{"formula": "MoO2Cl* on Mo(321)", "xc": "rev-vdW-DF2", "remark": "this method missed its lab check on binding energies", "adsorption free energy in the harmonic approximation at 200 °C and 10 Pa [eV]": -5.20, "adsorption free energy in the harmonic approximation at 300 °C and 10 Pa [eV]": -4.90, "adsorption free energy in the harmonic approximation at 400 °C and 10 Pa [eV]": -4.60}